Simulation summary

| formula | case | method | remark | binding energy E_b of the iron 2p3/2 level with respect to the vacuum level of the surface without adsorbates (calibrated to one measured line) [eV] |
|---|---|---|---|---|
| Si₃N₄(0001) (β phase, NH₂: 6.0 nm⁻², NH: 6.0 nm⁻²) | Fe atom (in C4FeO4; bonded to 4 C, and to N of the surface) of the adsorbed product of the step Fe(CO)5 → Fe(CO)4* + CO, areal coverage of 0.67 per square nanometer | PBEsol ΔSCF on r²SCAN+rVV10 geometries | its lab check passed, but had no case like this; its calibration, in a metal, may not carry over; the product may have lower forms; less sure, as electrons probably drifted into a level that the hole pulls down; less sure for a transition metal in a compound | 713.01 |
| hydroxylated monoclinic HfO2(-111), with 2.3 terminal OH and 2.3 bridging OH per nm² | Fe atom (in C4FeO4; bonded to 4 C, and to O of the surface) of the adsorbed product of the step Fe(CO)5 → Fe(CO)4* + CO, coverage 0.76 per nm² | r²SCAN ΔSCF on r²SCAN+rVV10 geometries | its lab check passed, but had no case like this; its calibration, in a metal, may not carry over; the product may have lower forms; less sure, as electrons probably drifted into a level that the hole pulls down; less sure for a transition metal in a compound | 714.59 |